First-principles data

triclinic As$_{2}$LaSb$_{4}$Y$_{5}$ (P1); WC; density of states within about 0.4 eV of the Fermi level: 0.169 states/eV per atom
trigonal O$_{8}$P$_{2}$W (P$\bar{3}$m1), nanosheet, 1-layer; rVV10; ionization energy: 9.7 eV
monoclinic GaIn$_{6}$N$_{8}$Sc (C2/m), neutral vacancy on the In sublattice (site 2 of 3), 32-atom supercell; r2SCAN+rVV10; theoretical widest gap near the Fermi level: 0.336 eV; theoretical gap between filled and empty levels: 0.000 eV
Sn3Ge2Si2 (P1), neutral Ge vacancy (site 2 of 4), 28-atom cell, from the pure elements; GGA-PBEsol (remark: doubtful: a label or description may not fit the structure that was computed); defect formation energy: 1.0 eV
rhombohedral OZr$_{3}$ (R$\bar{3}$c), (10$\bar{1}$0) face, 4.8-Å-thick slab; GGA-PBEsol; surface energy: 2.0 J/m2
monoclinic Cd$_{3}$SSe$_{2}$Te$_{3}$Zn$_{3}$ (Cm); GGA-PBEsol; elastic Debye temperature: 206.2 K; hole mass (harmonic mean over directions): 0.159 m_e
tetragonal Ni$_{2}$Y$_{3}$Zn (P4/mmm), neutral H interstitial defect, 24-atom supercell; r²SCAN; largest shift of a host atom: 0.190 Å
clinoenstatite-type GeMgO$_{3}$, Au incorporated on the Mg sublattice (site 2 of 2), 25% Au doping; LDA; net spin moment of the cell: 1 μB; largest spin moment on one atom: 0.497 μB
tetragonal Ni$_{4}$O$_{4}$STe$_{3}$ (I4mm); OFR2; density of states within about 0.4 eV of the Fermi level: 0.611 states/eV per atom; spin polarisation near the Fermi level: 1.55 %; largest spin moment on one atom: 1.107 μB
tetragonal MnMoNbTa (P4mm), (1 1 0) face, 8.8-Å-thick slab; HSE (remark: doubtful: it includes the strain energy of another functional's geometry); surface energy: 3.0 J/m2
rhombohedral CsRhSe$_{2}$ (R3m), neutral vacancy on the Cs sublattice, 28-atom host supercell, chemical potentials taken from the elemental phases; WC (remark: doubtful: it includes the strain energy of another functional's geometry); defect formation energy: 1.7 eV
InZn$_{3}$, thin film exposing the (001) face, ca. 8 Å thick; HSE12s; work function: 4.3 eV
BaTiPt (P4/nmm); HSE; theoretical band gap: 0.0 eV
Rh2CoAl4 (P4/mmm), neutral Al vacancy, 28-atom cell, from the pure elements; optB86b-vdW (remark: doubtful: it includes the strain energy of another functional's geometry); defect formation energy: 2.4 eV
tetragonal Mo$_{2}$NdO$_{8}$Tl (P4/nnc); GGA-PBEsol; energy of formation: -2.2 eV/atom
tetragonal CuInPt$_{2}$ (I4/mmm), (1 0 0) face, 8.1-Å-thick slab; BLYP; work function: 4.4 eV